Simulation summary

According to r2SCAN, Na2NiSe2 (Cmc21) has a theoretical density of 4.11 g/cm³, an energy relative to competing phases of 19 meV atom⁻¹ and a cohesive energy (E_coh) of 3.25 eV atom⁻¹.

According to r2SCAN, an intermetallic Ti2MnFe3(10-12) slab (P6_3/mmc, no. 194) has an E_surf of 2.5 J m-2.

At the r2SCAN level, an intermetallic CaAg2Cd9(001) slab (I4_1/amd, no. 141) shows an E_surf of 0.8 J m-2.

According to r2SCAN, the (012) surface of Ti4GeSi7 (I212121) has an E_surf of 1.9 J m-2.

According to r2SCAN, MnFe2Co (I4/mmm) has a B0 of 151 GPa.

At the r2SCAN level, intermetallic TiV3 (Fm-3m, no. 225) shows a shear modulus G of 51 GPa and an E of 131 GPa.

According to r2SCAN, Fe21Al2B6 (Fm-3m) has a maximum on-site magnetic moment of 3.05 μ_B, a saturation magnetization of 1.91 T, a magnitude of the spin polarization at the Fermi level of 28 % and an energetic preference for ferromagnetism over the lowest-lying alternative ordering of 47 meV per magnetic atom.

At the r²SCAN+rVV10 level, the (101) surface of AgCu2SbTe4 (I-42m) shows an E_surf of 0.5 J m-2.